DFT results

- hexagonal BN, B on the N site adjacent to a C dopant on a N site, at the measured lattice, charge 0, spin 1/2, about C1 symmetry, nucleus: B with 2 N at 1.43 to 1.45 Å and 1 C at 1.54 Å, 2.56 Å from the atom with the most spin: HSE06 (remark: in a test radical the isotropic part was over 25% off the all-electron value) isotropic ¹¹B hyperfine coupling constant 11.7 MHz, b(¹¹B) (A∥ = a + 2b) 2.02 MHz